GaGeO₃ (101̄1) surface (P3̄1m), O-terminated, with Ga beneath, from the bulk band edges
functional: r²SCAN
EA: 3.82 eV

Zn₂Ni₄Y₂La (2 0 1̄) surface (C2/m), terminated by half a plane of La, with Y beneath
functional: r²SCAN
mean of the two principal surface stresses (tension positive): 1.4 N/m

Mg2Ir2Ge (Immm), (011) surface, ending in Ge over Ir
functional: r²SCAN
work function Φ: 4.34 eV

ordered Mg₀.₅Cd₀.₅Te (P4̄m2), Mg vacancy, in the growth that favours it most
functional: r2SCAN+rVV10 with HSE06 band edges
remark: further charges may be stable
midgap formation energy: 1.38 eV

Sc₅Ge₃ (P6₃/mcm), P as a dilute alloying solute
functional: r²SCAN
remark: it replaces Ge; with a chemical potential of -2.45 eV for the replaced atom
heat of solution ΔH_sol from the pure element: -3.44 eV

Pt₂PdCaO₆ (0 0 1) surface (Cmmm), terminated by half a plane of Pt₂O₂, with CaPdO₄ beneath, from the bulk band edges
functional: r²SCAN
VBM depth below vacuum: 6.11 eV

Sr₃SbBO₃ (P6₃/mmc), Si dopant on a B site
functional: r2SCAN with HSE06 band edges
charge-state transition level (+/0) referenced to the VBM: 0.93 eV
charge-state transition level (+/0) under the CBM: 2.00 eV
charge-state transition level (0/-) referenced to the VBM: 1.66 eV
charge-state transition level (0/-) under the CBM: 1.27 eV

α-Al₂O₃, Cl dopant on an O site paired with an Y dopant on an Al site
functional: r²SCAN
charge-state transition level (2+/+) referenced to the VBM: -0.31 eV